{"compound": "monoclinic RhFe₅", "space_group": "C2/m", "method": "HSE06", "remark": "doubtful: it includes the strain energy of another functional's geometry", "heat of formation [eV per atom]": -0.20}
{"compound": "orthorhombic AlSc₅N₆", "space_group": "Cmmm", "system": "(010) surface plane, thickness t = 19.8 Å", "method": "r²SCAN", "average nearest-neighbor distance [Å]": 2.147, "film thickness measured between the outermost atomic centers [Å]": 17.68, "minimum nearest-neighbour distance [Å]": 2.014}
{"compound": "orthorhombic Zr₆HfSc", "space_group": "Amm2", "method": "GGA-PBEsol", "mean density of states in a window of roughly ±0.4 eV centred on EF [states/eV per atom]": 1.004}
{"compound": "Sc3CoAl5", "space_group": "Amm2", "system": "neutral Sc-on-Al antisite (6-fold site), 36-atom cell, from the pure elements", "method": "GGA-PBEsol", "E_form [eV]": 0.91}
{"compound": "hexagonal Zn₃Ni₂IrLa₃", "space_group": "P-62m", "method": "SevenNet-0 (machine-learned potential)", "remark": "without LO-TO splitting", "highest Γ-point phonon frequency [cm-1]": 155}
{"compound": "tetragonal Ca₂GeSiN₄", "space_group": "I-4", "system": "Bi_{Si} defect, 1 of 4 replaced", "method": "SOGGA", "total magnetic moment per cell [μ_B]": 0.929, "maximum local spin moment [μ_B]": 0.134}
{"compound": "AlCoFe₄", "system": "(110) slab, thickness ≈ 8 Å, Ga substituted for the outermost Al", "method": "GGA-PBEsol", "magnetic moment [μB/atom]": 1.83}
{"compound": "orthorhombic B₅N₃P₂", "space_group": "Imm2", "system": "C_{N} defect (site 2 of 2), 1 of 21 replaced", "method": "AM05", "theoretical electronic gap between occupied and empty levels [eV]": 0.000}